How well do first-principles methods describe 2H-SiC (P63mc)?

Band gap
- calculated, G0W0 from r²SCAN: 3.51 eV
- calculated, GW (G0W0 from PBE): 3.13 eV
- calculated, PBE+D3(BJ): 2.28 eV
- calculated, DFT-HSE06: 3.17 eV
- calculated, DFT-PBE: 2.30 eV
- calculated, DFT-r2SCAN: 2.66 eV
- calculated, DD-RSH-CAM: 3.44 eV
- calculated, GLLB-SC: 3.83 eV
- calculated, revTPSS: 2.10 eV
- calculated, GW (G0W0 from LDA): 3.21 eV
- calculated, GW (G0W0 from r²SCAN): 3.51 eV
- calculated, DFT-PBEsol: 2.12 eV
- calculated, DFT (LDA): 2.16 eV
- calculated, PBE0: 3.92 eV
- lab: 3.2 eV (2H)
- lab: 3.3 eV (2H, indirect)
- lab: 3.33 eV (2H, indirect, exciton gap)
- lab: 3.35 eV (2H, indirect)

Lattice constant c
- calculated, DFT-PBEsol: 5.05 Å
- calculated, DFT (LDA): 5.016 Å
- calculated, DFT-PBE: 5.074 Å
- calculated, DFT-r2SCAN: 5.047 Å
- calculated, DFT-HSE06: 5.036 Å
- lab: 5.05 Å (2H (wurtzite))
- lab: 5.058 Å (2H)

Lattice constant a
- calculated, DFT-PBEsol: 3.078 Å
- calculated, DFT-HSE06: 3.071 Å
- calculated, DFT-r2SCAN: 3.074 Å
- calculated, DFT-PBE: 3.092 Å
- calculated, DFT (LDA): 3.056 Å
- lab: 3.082 Å (α, hexagonal)
- lab: 3.075 Å (2H)
- lab: 3.081 Å (α, wurtzite)
- lab: 3.08 Å (2H (wurtzite))